First-principles data

bare Cu(111), surface Cu atom (bonded to 9 Cu, and to Sb of the adsorbate; level with the adsorbate-free surface's top heavy atom) beside intact adsorbed SbCl3, coverage 1.14 per nm²; RPBE ΔSCF on r2SCAN+rVV10 geometries (remark: its lab check passed, but had no case like this; at best metastable, as a reacted form is lower); Cu 2p3/2 core-level binding energy relative to E_F (calibrated against one experimental peak) 933.10 eV; Cu 2p3/2 chemical shift referenced to the substrate's own Cu 2p3/2 line 0.29 eV